Calculated properties

Ba7Nb(BO3)6 [R-3]
functional: r2SCAN meta-GGA
square root of the c-axis mean-square displacement (MSD) of Ba at 298 K: 0.098 Å
root mean square atomic displacement (Ba, ⊥ c, 298 K): 0.102 Å
square root of the c-axis mean-square displacement (MSD) of Nb at 298 K: 0.068 Å
root mean square atomic displacement (Nb, ⊥ c, 298 K): 0.076 Å
square root of the c-axis mean-square displacement (MSD) of B at 298 K: 0.085 Å
root mean square atomic displacement (B, ⊥ c, 298 K): 0.092 Å

alpha-Ca
functional: r2SCAN meta-GGA
phonon cutoff frequency: 170 cm⁻¹
phonon band center: 114 cm⁻¹
Debye temperature from the mean phonon frequency: 219 K
largest gap in the phonon spectrum: 0 cm⁻¹
energy of zero-point lattice vibrations: 21.3 meV per atom
specific heat cv at 298 K: 0.606 J g⁻¹ K⁻¹
measured: Debye temperature = 230 K (fcc)

orthorhombic antiperovskite Ca3GeO [Pnma, #62], at 300 K
functional: r2SCAN meta-GGA
grain-interior phonon thermal conductivity parallel to a at 100 nm grain size: 2.7 W m⁻¹ K⁻¹
single-grain lattice thermal conductivity κl (b axis, 100 nm grain): 2.4 W m⁻¹ K⁻¹
intragrain lattice thermal conductivity along c for a grain size of 100 nm: 2.6 W m⁻¹ K⁻¹

Gd2O3 [R-3c, #167], at 300 K
functional: r2SCAN meta-GGA
50% thermal conductivity accumulation frequency: 50 cm⁻¹
90% thermal conductivity accumulation frequency: 139 cm⁻¹

Mg14ZnNiO16 [P4/mmm, #123]
functional: r²SCAN+U
specific heat cv at 298 K: 0.826 J g⁻¹ K⁻¹

Li2PdO2 [Immm, #71], at 600 K
functional: r2SCAN meta-GGA
median free path of the heat carriers: 16 nm
thermal-conductivity-weighted median phonon group velocity: 3.4 km s⁻¹
median lifetime of heat-carrying phonons: 4.6 ps

Cs2V4O9 [P4_2/m, #84], at 600 K
functional: r²SCAN+U
50% thermal conductivity accumulation frequency: 89 cm⁻¹
90% thermal conductivity accumulation frequency: 558 cm⁻¹

MgCd2Se3 [Imm2, #44]
functional: r²SCAN+rVV10 and r²SCAN
largest thickness-shear coupling k²: 3.0 %
highest transverse thin-film piezoelectric coefficient e31,f: 0.26 C/m2
maximum energy harvesting figure of merit: 0.9 GPa